{"compound": "bare Mo(110) versus amorphous Si3N4 with 4.3 NH2 and 4.3 NH per nm²", "system": "initial uptake of MoO2Cl2 after the inhibitor HCOOH (100 Pa; a full layer wherever it stays), precursor at 10 Pa", "method": "transition-state theory on optB88-vdW//r²SCAN+rVV10 (no better than guessing on published processes)", "remark": "r2SCAN+rVV10 missed its lab check on sticking probabilities; first steps on ideal surfaces, not a film's selectivity; one patch of a glass that a learned potential made; the limits are for a further step that takes 1 s or no time; the slab has a lower form; this approach missed its lab check on selectivity; uptake on Si3N4 is rough", "lower bound on log10 of the ratio of uptake rates, Mo(110) to Si3N4, at 250 °C": -12.2, "upper bound on log10 of the uptake-rate ratio, Mo(110) to Si3N4, at 250 °C": 3.1}